Formula, Case, Theory, Lowest Wiberg bond order from Au to I, Highest Wiberg bond order from Au to I
aqueous [AuI3]²⁻, "trigonal planar, singlet", ωB97M-V/SMD//B3LYP-D4 with no outer waters, 0.20, 0.35